Computed values

C4H6ClN3Zn in P21/c by r²SCAN+rVV10 -> bulk modulus 22 GPa
Ti2TaAg in P4/mmm by DFT (r2SCAN) -> colour CIELAB (L*) 81, colour CIELAB (a*) 2, colour CIELAB (b*) 5, colour CIELAB (C*) 5
Mn2P5O16 in P2/c by r²SCAN+U -> mean Bader charge (Mn) 2.08 e, mean Bader charge (P) 3.89 e, mean Bader charge (O) -1.48 e
Mg2GeTe4 in Pnma by r²SCAN+rVV10 -> hole mass (along b) 0.55 m_e, hole mass (along c) 1.7 m_e, hole mass (along a) 2.0 m_e
Ag3AsO4 in R3c by DFT (r2SCAN) -> mean Bader basin volume (Ag) 18.8 Å³, mean Bader basin volume (As) 7.7 Å³, mean Bader basin volume (O) 12.9 Å³
K4EuGe2Se6 in C2 by r²SCAN+rVV10 -> energy above hull 0.0 meV/atom, cohesive energy 3.61 eV/atom, density 3.96 g/cm³
MnFe3Al in P21/c by DFT (r2SCAN) -> electrons per atom (filled shells, Mn 3d) 5.8, band centre from the Fermi level (filled shells, Mn 3d) -2.23 eV, electrons per atom (filled shells, Fe 3d) 6.8, band centre from the Fermi level (filled shells, Fe 3d) -2.39 eV, electrons per atom (filled shells, Al 3p) 2.7, band centre from the Fermi level (filled shells, Al 3p) -3.58 eV
C40H24F4N2O8Rh2 in P-1 by r²SCAN+rVV10 -> electrons per atom (filled shells, N 2p) 3.3, band centre from the valence band top (filled shells, N 2p) -5.20 eV, electrons per atom (filled shells, H 1s) 0.7, band centre from the valence band top (filled shells, H 1s) -6.89 eV, electrons per atom (filled shells, Rh 4d) 7.6, band centre from the valence band top (filled shells, Rh 4d) -1.82 eV
Sc7Au2Te2 in Imm2 by DFT (r2SCAN) -> resistivity times mean free path along worst axis 254 ×10⁻¹⁶ Ω m²
YTeS in Immm by r²SCAN+rVV10 -> interband ε2 (0.5 eV) 0.02, interband ε2 (0.75 eV) 0.27, interband ε2 (1 eV) 1.6, interband ε2 (1.25 eV) 2.0, interband ε2 (1.5 eV) 1.6, interband ε2 (2 eV) 0.95
Ti4Ta2Si3C3 in C2/c by DFT (r2SCAN) -> interband ε2 (3 eV) 15, interband ε2 (5 eV) 12
Al2GeBr8 in C2/m by r²SCAN+rVV10 -> energy above hull 11 meV/atom, cohesive energy 3.18 eV/atom, density 3.64 g/cm³
double perovskite La2NiTiO6 by r²SCAN+U -> electron effective mass 7.10 electron masses
Pd6Cu5S in Immm by DFT (r2SCAN) -> colour CIELAB (L*) 81, colour CIELAB (a*) 0.00, colour CIELAB (b*) 4, colour CIELAB (C*) 4
Sc2O3 in R-3 by DFT (r2SCAN) -> mean Bader charge (Sc) 2.08 e, mean Bader charge (O) -1.39 e
YPt2Sn2 in P4/nmm by DFT (r2SCAN) -> field gradient Vzz (Y) 2.19 ×10²¹ V/m², field gradient's asymmetry (Y) 0.00
Sr2Cu3As4 in P-4m2 by DFT (r2SCAN) -> states at the Fermi level 0.18 per eV per atom
Ca2LaZn3 in Cmmm by DFT (r2SCAN) -> electrons per atom (filled shells, La 5d) 3.1, band centre from the Fermi level (filled shells, La 5d) -1.60 eV, electrons per atom (filled shells, La 4f) 0.2, band centre from the Fermi level (filled shells, La 4f) -0.83 eV, electrons per atom (filled shells, Zn 3d) 10, band centre from the Fermi level (filled shells, Zn 3d) -7.21 eV
AgGaCr2O8 in P-3 by DFT (r2SCAN) -> formation energy -1.61 eV per atom
YSc2Sb in Cmcm by r²SCAN+rVV10 -> states at the Fermi level 0.56 per eV per atom
La2PtAgGe4 in Amm2 by DFT (r2SCAN) -> mean Bader charge (La) 1.57 e, mean Bader charge (Pt) -1.23 e, mean Bader charge (Ag) -0.54 e, mean Bader charge (Ge) -0.34 e
Na3Sm2TmS6 in C2/m by hybrid DFT (HSE06) (remark: 4f levels left out) -> theoretical band gap 3.16 eV
HfTiIrPd in F-43m by DFT (r2SCAN) -> electrons per atom (filled shells, Pd 4d) 9.2, band centre from the Fermi level (filled shells, Pd 4d) -4.09 eV
CsMn2SbCl8 in R32 by r²SCAN+U+rVV10 -> nearest neighbours (Mn–Cl) 2.28 Å, nearest neighbours (Sb–Cl) 2.68 Å, nearest neighbours (Cs–Cl) 3.67 Å